DFT results

Compound & Space group & Case & Theory & Remark & Result \\
\hline
Hf3ZrN4 & R-3m & (11-20) surface, 4.8 Å film & DFT-LDA & - & work function 3.45 eV \\
Ti2CN & Pmm2 & - & DFT (PBE) & doubtful & density of states within about 0.4 eV of the Fermi level 0.647 states/eV per atom \\
Hf3Zr3CN5 & P31m & - & DFT (PBEsol) & - & density 10.52 g/cm³; mean distance to the nearest neighbour 2.262 Å; lattice constant a 5.467 Å; lattice constant c 5.436 Å; mean distance from N to its 6 nearest neighbours 2.275 Å; mean distance from C to its 6 nearest neighbours 2.267 Å \\
(001)-oriented tetragonal Ag$_4$WO$_4$ surface & I4/mmm, No. 139 & film thickness 4.8 Å & HSE06@PBE & - & electron affinity 3.47 eV \\